gaseous RhH(CH2CHCH2)(PH2)(CO)2 was studied in ωB97X-D3(BJ) (remark: a species has a lower, rearranged form), where its dipole moment equals 3.23 D.
gaseous Ru(C8H10)(acac)2 (C8H10 has SMILES C1=CC2C=CC1CC2) (from the crystal with space group P21, 8 formula units per primitive cell) was studied in rev-vdW-DF2, where its dipole moment equals 0.79 D, its ⟨Ru–O⟩ equals 2.069 Å and its ⟨Ru–C⟩ equals 2.180 Å.
Within ωB97X-D3(BJ), gaseous Ti(OH)Br3 is found to have a dipole moment of 2.53 D.
Within ωB97X-D3(BJ), gaseous MnCpBr is found to have a dipole moment of 3.36 D.
gaseous RuH(OSi(OH)3)(cymene) (cymene: p-cymene) was studied in ωB97X-D3(BJ), where its dipole moment equals 5.68 D.
Within ωB97X-D3(BJ), gaseous Si(NHNH2)(OCH3)3 is found to have a dipole moment of 0.95 D.
gaseous TiH(iPr)3 (name: hydridotriisopropyltitanium) was studied in ωB97M-V without VV10//ωB97X-D3(BJ), where its dipole moment equals 1.10 D.
Within ωB97X-D3(BJ), gaseous Nb(CH3O)3Cl2 is found to have a dipole moment of 2.00 D.
Within ωB97M-V without VV10//ωB97X-D3(BJ), gaseous Sc(OH)(OEt)2 (name: diethoxo(hydroxo)scandium) is found to have a dipole moment of 0.35 D.
gaseous Ti(NH2)2F2 was studied in ωB97X-D3(BJ), where its dipole moment equals 3.05 D.
gaseous RuCl2I2 was studied in ωB97X-D3(BJ) (remark: a ground state's spin is unsure), where its dipole moment equals 0.95 D.